crystal; symmetry; case; functional; result
CuIr₃; Cmmm, No. 65; -; SevenNet-l3i5 (machine-learned potential); V/N 14.0 Å³/atom
Si₂Ta₃W; Fmm2, No. 42; -; HSE12s; average DOS within approximately ±0.2 eV of the Fermi level 0.526 states/eV per atom
Ag2PbGeS2Se2; C2; -; r²SCAN; "harmonic mean of the directional hole effective masses 0.583 m_0; G_VRH 12.92 GPa; E_VRH 34.60 GPa; polycrystalline Poisson's ratio ν (Hill average) 0.339; longitudinal sound speed in the polycrystalline material 2.959 km/s"
CdSc₂SeTe₃; P1, No. 1; -; r²SCAN; V/N 35.6 Å³/atom
NaAgGa2S4; I-42m; -; r²SCAN; formation energy per atom -0.86 eV/atom
CdMgTe₂; R3m, No. 160; -1% uniaxial strain along [0001]; PET-OMAD-S (machine-learned potential); V/N 33.6 Å³/atom
La2AsTe; P4/mmm; -; SevenNet-0 (machine-learned potential); formation energy per atom -1.59 eV/atom
Zn3InAlS6; R3m; -; evGW0@r2SCAN; calculated lowest direct bandgap 0.963 eV